At the DFT-r2SCAN level, Ca2Cu2Zn (Immm, #71) shows a Fermi-level DOS projected onto Ca 3d orbitals (per eV per Ca atom) of 0.60, a Fermi-level DOS projected onto Cu 3d orbitals (per eV per Cu atom) of 0.094 and a Fermi-level DOS projected onto Zn 3d orbitals (per eV per Zn atom) of 0.006.
At the DFT-r2SCAN level, AlInLa4Zn2 (R-3m, #166) (remark: metallic, and in good metals electrons carry most of the heat) shows a Pugh's ratio B/G of 2.02, a longitudinal wave velocity of 3.64 km s⁻¹, a transverse speed of sound of 1.99 km s⁻¹, an average sound velocity of 2.22 km s⁻¹, a Debye temperature T_D of 217 K and a minimum lattice thermal conductivity of 0.46 W/(m K).
According to DFT-r2SCAN, CuLa4Pd12 (Im-3m, #229) has a shortest Pd–Cu bond length of 2.47 Å, a closest Pd–Pd contact distance of 2.80 Å and a shortest La–Pd bond length of 3.03 Å.
At the r2SCAN+rVV10 level, Nb2PtS4Se2 (C2/m, #12) shows a barycentre of the filled part of the S 3p band referenced to the Fermi energy of -3.60 eV.